Computed values

Calculations on trigonal HfSnS2Se2 (space group No. 164) with PBE+D3(BJ) yield a volume of 23 Å³/atom.